DFT results

When neutral interstitial Zn (Zn_i) in Zn4SrSi3 in P4/mmm, tetragonal (32-atom cell, chemical potentials of the pure elements) is calculated with LDA (remark: doubtful: it includes the strain energy of another functional's geometry), the formation energy is 1.11 eV.
We ran r2SCAN on a neutral vacancy on the Se sublattice (VSe) (next to 1 As) in a sheet of AsSe2 (supercell of 30 atoms, under selenium-rich conditions) and found that its formation energy is 0.87 eV.
When a neutral vacancy on the Ge sublattice (VGe) in GeSiO4 in P-421m, tetragonal (24-atom cell, chemical potentials of the pure elements) is calculated with PBEsol, the formation energy is 10.96 eV.
We ran PBEsol on a neutral P vacancy (next to 2 Ga and 2 In) in In6Ga2P3As5 in P1 (32-atom cell, from the pure elements) and found that its formation energy is 2.51 eV.
When neutral interstitial C (C_i) in Ta2HfC2 in Immm, orthorhombic (35-atom cell, chemical potentials of the pure elements) is calculated with LDA (remark: doubtful: it includes the strain energy of another functional's geometry), the formation energy is -1.66 eV.
When a neutral Ta antisite on the Mo site (TaMo) (site 3 of 5) in Mo10Ta in C2/m, monoclinic (supercell of 33 atoms, under tantalum-rich conditions) is calculated with HSE06 (remark: doubtful: it includes the strain energy of another functional's geometry), the formation energy is -0.71 eV.
When a neutral Te antisite on the Se site (TeSe) (site 1 of 2) in MoSeTe in P-3m1, trigonal (36-atom cell, chemical potentials of the pure elements) is calculated with HSE06 (remark: doubtful: it includes the strain energy of another functional's geometry), the formation energy is 0.53 eV.
We ran PET-OMAD-S (machine-learned potential) on a neutral vacancy on the Cu sublattice (VCu) in CuPtMg4 in I422, tetragonal (48-atom cell, chemical potentials of the pure elements) and found that its formation energy is 0.75 eV.